Computed values

[MACE-MPA-0 (machine-learned potential)] MgLa2FeSe5S (space group P1): modulus of rigidity (Hill average) = 12.46 GPa, VRH Young's modulus = 33.78 GPa, ω_max(Γ) of the simulation cell = 317.2 1/cm, formation energy referenced to the R-3 phases of MgLa2FeS6 and MgLa2FeSe6 = -16.51 meV/atom, Hill-averaged Poisson ratio = 0.356, vL (polycrystal) = 3.203 km/s
[PET-OMAD-S (machine-learned potential)] Ca2Pt3ZnSi4 (space group P-4m2), neutral point defect V_Si (site 3 of 3), pure-element reservoirs, 40-atom supercell: energy of formation = 1.8 eV